SCAN0 predicts that BaMgO2 (space group P4/nmm) (at 4 GPa) has a calculated energy band gap of 5.23 eV.